H interstitial near where Si3N4 meets the (1-100) face of GaN, z = 4.6 Å into a-Si3N4 (z = 0 at interface 2), nearest bonded atoms 1 N at q = +1 and 1 Si at q = -1 | HSE (remark: one site in one model; one charge is only metastable; this method missed its lab check) | (+1/-1) charge transition level above the VBM of amorphous Si3N4: 2.92 eV | thermodynamic transition level (+1/-1), energy below the conduction band minimum of amorphous Si3N4: 1.52 eV
MgCp2 adsorbed on fluorinated bixbyite Y2O3(111), with 3.1 bridging F per nm², coverage 0.52 per nm², intact | HSE06-D3//r²SCAN+rVV10 (remark: not checked against measurements; partly dissociated, with a bond stretched by over 18%) | E_ads (negative for stable adsorption): -2.26 eV
amorphous InGaZnO4, O atom (neighbours Ga at 1.85 Å (which has 4 O), Zn at 2.07 Å (5 O), Zn at 2.12 Å (5 O), In at 2.18 Å (6 O)), defect-free, quenched sample 6, 1 eV broadening, energy scale calibrated to ZnO's measured peak | LAK with a full core hole on r²SCAN geometries (remark: not checked against measurements; a learned potential made the glass) | O K-edge XAS peak cross-section (1st of 2 peaks): 1.26 Mb | peak absorption cross section at the oxygen K edge (2nd peak out of 2): 0.76 Mb
amorphous In-Ga-O with In:Ga = 1:5, O atom (of a hydroxyl; neighbours Ga at 2.10 Å (which has 6 O), In at 2.13 Å (6 O), In at 2.33 Å (5 O); H at 0.980 Å; 0.98 Å from the defect) at interstitial H (charge +1; as a hydroxyl; nearest metals Ga at 2.3 Å, In at 2.4 Å, Ga at 2.5 Å, In at 2.7 Å and Ga at 2.8 Å), spectrum broadened by 1 eV, photon energies calibrated using the experimental ZnO peak | r²SCAN with a full core hole (remark: not checked against measurements; a learned potential made the glass) | O K-edge XAS peak cross-section (1st of 3 peaks): 0.60 Mb | peak absorption cross section at the oxygen K edge (2nd peak out of 3): 1.41 Mb | maximum cross-section of the 3rd of 3 peaks in the O K-edge absorption spectrum: 1.11 Mb
h-BN, oxygen on the nitrogen site (ON), spin state with total moment 0 μB for defect charge +1 and 1 μB for defect charge 0 | HISS | configuration-coordinate difference ΔQ between the q = +1 and q = 0 equilibrium geometries: 2.05 amu^½ Å | max. atomic displacement, +1/0: 0.36 angstrom
the reaction MoO2I2* → MoOI2* + O* on Mo(321) precovered with 5.4 I per nm², 1.11 nm² cell | RPBE//rev-vdW-DF2 (remark: the layer rearranges into a higher form than its reference, and a lower one may exist; the barrier may be far too high, as the path may not begin at the reactant's lowest pose) | ETS − EIS, with the adsorbed reactant as initial state: 0.62 eV
Si-O bond breaking in the Al silicate model anion SiF3-OAl(OH)3⁻ by HF in aqueous solution, 3 additional explicit water molecules, 1 M etchant, associative mechanism | ωB97M-V/C-PCM//B3LYP-D4 (remark: this method missed its lab check; includes the metal's uptake of water; the metal may hold too few waters; forms with a further bridge, which can be much lower, were left out) | Gibbs free energy of the reactant complex relative to the separated reactants at 25 °C: -1.1 kJ/mol | Gibbs free energy change at 25 °C from the separated reactants to transition state 1 (Si-F bond-forming step): 16.2 kJ/mol | free-energy difference at 25 °C (first intermediate, an adduct, minus separated reactants): -11.1 kJ/mol | relative Gibbs energy of TS2 (2 H transfers, 25 °C, separated reactants = 0): 5.6 kJ/mol | ΔG(separated reactants → adduct Int2) at 25 °C: -6.4 kJ/mol | ΔG‡ for Si-O bond formation via TS3 measured from the separated reactants at 25 °C: 3.9 kJ/mol
HfS2:Br (space group P-3m1) with Br substituting 2.08% of S, [Br_S] = 6.2×10²⁰ cm⁻³, bulk layered host at its undoped r2SCAN+rVV10 lattice constants, regularly spaced neutral dopants, without spin-orbit effects | TASK on r²SCAN+rVV10 geometries (remark: not checked against measurements) | band velocity at the Fermi surface normalized to the undoped band's (corrected for the dopant array's band folding): 0.96 | unfolded-band spectral weight at kF: 86 % | Br-derived fraction of the band at the Fermi level EF: 0.2 % | percentage contribution of the replaced atom to the undoped band at the Fermi level: 0.4 %